Simulation summary

formula  space group  case  theory  remark  result
amorphous In-Ga-Zn oxide (In:Ga:Zn = 10:1:1)  -  O atom (bonded to 2 In and 1 Ga; 2.76 Å from the defect) at an O vacancy (charge +2; the missing O was bonded to 4 In; nearest metals In at 2.1 Å, In at 2.4 Å, In at 2.4 Å, In at 2.7 Å and In at 3.6 Å)  r2SCAN  not checked against measurements; a learned potential made the glass; without the cell's charged background, about 0.2 eV higher per unit of positive charge; with the core hole its sign may differ  initial-state O 1s binding-energy shift (relative to its element's mean in the defect-free film) 0.17 eV; initial-state O 1s binding-energy shift (relative to the same atom without the defect) 0.50 eV
amorphous In-Zn oxide (In:Zn = 1:1)  -  O atom (neighbours Zn at 2.04 Å (which has 5 O), In at 2.11 Å (6 O), In at 2.18 Å (3 O), In at 2.23 Å (6 O); 3.4 Å from the defect) at an O vacancy (charge 0; the missing O was bonded to 2 In and 2 Zn; nearest metals In at 1.4 Å, Zn at 1.7 Å, In at 2.6 Å, Zn at 2.7 Å and Zn at 3.0 Å), 1 eV broadening, energy scale calibrated to ZnO's measured peak  LAK with a full core hole on r2SCAN geometries  not checked against measurements; a learned potential made the glass; it may ionize in a larger cell  peak cross-section of the O K-edge absorption (1st of 2 peaks) 1.09 Mb; peak cross-section of the O K-edge absorption (2nd of 2 peaks) 0.68 Mb
H-covered AlN(0001)  -  reaction N2H4(g) + H* → N2H3* + H2(g) (exchange with a surface group; the molecule's H atom bonds to the surface group's H atom, and the rest of the molecule stays on the surface) at a surface Al atom, H on three top atoms in four, 1.00 nm² cell  RPBE//r2SCAN+rVV10  not checked against measurements  activation barrier (from the adsorbed state) 0.51 eV; transition-state energy (relative to the separated reactants) -1.87 eV
solid Pb(C14H23)2 (C14H23 has SMILES CC(C)c1cc(C(C)C)c(C(C)C)[cH-]1)  -  molecular solid, P-1, 1 f.u. per primitive cell  r2SCAN-D4//rev-vdW-DF2  the same calculation in rev-vdW-DF2 missed its lab check on differences between like compounds  static sublimation energy (no vibrations) 134.4 kJ/mol; sublimation enthalpy at 298 K 131.0 kJ/mol; D4 dispersion part of the static sublimation energy 97.7 kJ/mol
an O vacancy near the interface of SiO2 on Si(001)  -  0.0 Å into the Si from interface 1, total charge 0, reaction: Si-Si + NH3 → Si-NH2 + H-Si  r2SCAN + transition-state theory with a kT/h prefactor  one path at one site in one model; the bonds that change differ from those named; may include a change elsewhere in the stack; more than one step, with one saddle converged; not checked against measurements  log10 of the zero-point-corrected forward rate per second (at 125 °C) -10.0; log10 of the zero-point-corrected forward rate per second (at 400 °C) -0.4; log10 of the zero-point-corrected reverse rate per second (at 125 °C) -4.3; log10 of the zero-point-corrected reverse rate per second (at 400 °C) 2.9
α-cristobalite SiO2(101) with 4.9 single silanols per nm²  -  band of the O-H stretch of weakly hydrogen-bonded OH bonded to Si (one mode per cell) at the reacting site after the step O-H* + Hf(MeCp)2Me(OMe) → O-Hf(MeCp)Me(OMe)* + MeCpH, 1.6 nm² cell  PBEsol  not checked against measurements; the product may have lower forms; rough, from few k-points  infrared intensity (per cell, summed over both in-plane directions) 390 km/mol
cubic Y2O3  -  vanadium substituting for Y, 6-fold O-coordinated Y site, mean distance 2.28 Å, total magnetic moment 0 μB for q = +2 and 1 μB for q = +1  HISS  the host also self-traps holes; such barriers missed their lab check, and real ones can be far lower  classical capture barrier from the configuration-coordinate curves (hole capture at charge +1) 0.09 eV; Marcus capture barrier (hole capture at charge +1) 0.05 eV
hexagonal La2O3  P-3m1  Y substituting for La adjacent to Hf substituting for La, charge 0, spin 1/2, about C1 symmetry, nucleus: O with 1 Y at 2.23 Å and 3 La at 2.34 to 2.59 Å, part of the defect, 4.9 Å from the atom with the most spin  HSE06  -  principal ¹⁷O hyperfine value (smallest in size) -1.94 MHz; principal ¹⁷O hyperfine value (middle in size) -1.98 MHz; principal ¹⁷O hyperfine value (largest in size) -2.44 MHz; core-polarization part of the isotropic ¹⁷O hyperfine coupling -0.01 MHz